Calculated properties

HSE06+D3(BJ) run on monoclinic TaSn2S3Se3 [Cm] finished: calculated bandgap energy = 0.00 eV